Computed values

With r²SCAN-L, we obtain for a neutral phosphorus-site vacancy (VP) (site 4 of 4) in AlGa2P2As (P1, #1) (24-atom cell, from the pure elements) a defect formation enthalpy ΔH_f of 3.45 eV.
With rVV10, we obtain for In2SiS3 (P-1, #2) a minimum optical phonon frequency ω_min at the Γ point (imaginary modes negative) of 33.55 1/cm.
With HISS, we obtain for the (11-20) surface of Cs3K2AuAs2 (R-3m) (11.9 Å film) an electron affinity (EA) of 1.54 eV.
Calculations on Al6CuLa2Si4(10-11) surface (R-3m, #166) (10.8 Å film) with HSEsol yield a calculated bandgap energy of 0.00 eV.
Calculations on Ga2AgPt2(100) surface (P4/mbm, #127) (7.4 Å film) with HSE06 yield a WF of 4.87 eV.
Calculations on Rh2CaB2(010) surface (Fddd, #70) (6.9 Å film) with r²SCAN+SOC yield a γ_surf of 1.82 J/m^2.
Calculations on SiSbSe3 (R-3, #148) with rev-vdW-DF2 yield an effective mass of electrons of 0.13 m0.
Calculations on Pd substituting for Pt in L12 Fe3Pt (Pm-3m) (1 in 8) with MACE-MPA-0 (machine-learned potential) yield an energy of substitution of 0.55 eV.